Compound, Case, Theory, In–Se nearest-neighbour bond length for charge +1 [angstrom], "off-center distance of the In dopant, charge state +1 [angstrom]"
sphalerite SeZn, Zn-site In (In(Zn)), HSE06, 2.59, 0.02